* HfCuSn (P31m, trigonal), gold at the copper position (Au_Cu), 1 in 9: PBEsol average DOS within approximately ±0.4 eV of the Fermi level 0.464 states/eV per atom
* Co₃Ni₅Cu₂ (P3m1, trigonal): optB86b-vdW (remark: doubtful: it includes the strain energy of another functional's geometry) ΔE_f 0.03 eV per atom
* In₈As₇Sb (I4̄2m, tetragonal), cadmium at the indium position (Cd_In) (next to 3 As and 1 Sb), 1 in 16: r2SCAN calculated highest occupied to lowest unoccupied eigenvalue gap 0.000 eV
* YCu₆O₈Cl (Fm3̄m, cubic): r2SCAN cell parameter a 9.171 Å; vs lab value: a = 9.256 Å (298 K, neutron powder diffraction)
* niobium gallium carbide (R3̄m, rhombohedral): PBEsol ΔE_f -0.54 eV per atom
* CdSnPAs (P1, triclinic), sulfur at the phosphorus position (S_P), 1 in 10: PBEsol calculated highest occupied to lowest unoccupied eigenvalue gap 0.000 eV
* Ba2InGa3Ge4 (P-4m2), Cd substituting for In, 1 in 4: r2SCAN (remark: doubtful) energy of substitution -0.16 eV
* LiLa₂FeO₆ (R3̄, rhombohedral), neutral lithium interstitial (Liᵢ), 40-atom cell: PBEsol (remark: not the ground state) total magnetization of the cell 11 μB, largest local spin magnetic moment μ_spin 2.112 μB
* CuAg₆Pd₅Sn₄ (Fmm2, orthorhombic): r2SCAN+rVV10 average DOS within approximately ±0.4 eV of the Fermi level 0.349 states/eV per atom
* NaLiBa₂H₆ (P4/mmm, tetragonal): DD-RSH-CAM calculated largest gap near E_F 3.868 eV, calculated highest occupied to lowest unoccupied eigenvalue gap 3.868 eV
* TaRuRhGa (100) (I4̄m2, tetragonal), 10.3 Å film: HISS average DOS within approximately ±0.2 eV of the Fermi level 0.374 states/eV per atom
* Cd₃HgBeSTe₄ (Pm, monoclinic): r2SCAN0 (remark: doubtful: it includes the strain energy of another functional's geometry) enthalpy of mixing ΔH_mix from the R3m end members Cd₄BeSTe₄ and Hg₄BeSTe₄ -4.372 meV per atom